First-principles data

tetragonal intermetallic NbMo4Pt2Al (space group P-4m2, No. 115), at the lattice parameters of NbMo4Pt2Cu
functional: vdW-DF-cx
electronic DOS in a window of about ±0.2 eV centered on the Fermi energy: 0.832 states/eV per atom